Compound	Space group	Case	Theory	Remark	Effective mass of electrons [mₑ]	experiment
Ge2SiCN4O2	P1	-	r²SCAN	-	0.55	-
indium(I) iodide (InI)	Cmcm, no. 63	+0.8% uniaxial deformation along [010]	GGA-PBEsol	-	0.18	-
titanium dioxide (TiO$_2$)	P3$_2$21, no. 154	under biaxial strain of +1.6% in the (0001) plane	r²SCAN	-	1.20	unstrained TiO2 (anatase, I41/amd): electron mass 1 m_e (approximate)
orthorhombic ZnSiN2	Pna21	at 5 GPa	LDA	-	0.37	-
strontium bismuth niobium oxide Sr$_2$BiNbO$_6$	Amm2, no. 38	-	AM05	-	2.07	-
ordered Sn$_{0.2}$Si$_{0.8}$C	Imm2, no. 44	-	GGA-PBE	-	0.30	-
baddeleyite (zirconia)	-	under biaxial strain of +2% in the (001) plane	GGA-PBE	-	1.49	-
calcium lead chloride CaPbCl$_4$	P4/nmm, no. 129	-	LDA	-	0.63	-
ordered Sc$_{0.5}$In$_{0.5}$N	P4/mmm, no. 123	-1% uniaxial deformation along [110]	LAK	-	0.15	-
aragonite-type strontium carbonate	-	-	GLLB-SC	-	1.43	-
lithium zirconium tungsten oxide Li$_2$ZrWO$_6$	P4/m, no. 83	-	WC	doubtful	0.64	-
silica (SiO$_2$)	Cc, no. 9	+3% uniaxial deformation along [010]	RPBE	-	0.57	SiO2 (amorphous): electron mass 0.5 m_e (film, tunnelling effective mass, thermally grown thin oxide, Fowler-Nordheim tunnelling)
InB$_2$N$_2$P	Amm2, no. 38	-	mBJ	-	0.54	-
ordered Cd$_{0.75}$Zn$_{0.25}$S	Pm, no. 6	-	GGA-PBEsol	-	0.13	-
lead zirconium tin oxide Pb$_2$ZrSnO$_6$	Pmm2, no. 25	+1.5% uniaxial deformation along [100]	mBJ	-	0.39	-
Ce3ZrO8	C2/m	-1.5% biaxial strain in the (100) plane	GGA-PBEsol	doubtful	5.27	-